HgMgNa2F6 in R3, ordered R3 structure with 77% unlike-atom pairs
functional: DFT-PBEsol
electron band mass: 0.65 m₀

C6H7NO3 in P21/m
functional: r2SCAN+rVV10
electron band mass: 2.72 m₀

Ge2TeS3 in C2, uniaxially strained by -1% along [010]
functional: TASK
electron band mass: 0.91 m₀

Al5InP2As4 in Cm
functional: DFT-PBEsol
remark: doubtful
electron band mass: 0.32 m₀

Cd2Ag4SiGeS8 in Pm, under biaxial strain of +2% in the (001) plane
functional: DFT-PBEsol
electron band mass: 0.14 m₀

SnS2 (stannic sulfide), freestanding sheet, +1.2% in-plane biaxial strain
functional: DFT-r2SCAN
electron band mass: 0.38 m₀

MnBa2P2O8 in C2/m, (001) biaxial strain, ε_∥ = +1.6%, ε_⊥ = 0
functional: DFT-PBEsol
electron band mass: 1.87 m₀

Ti2Hg3Rb2S8 in P-1
functional: MS0
electron band mass: 1.94 m₀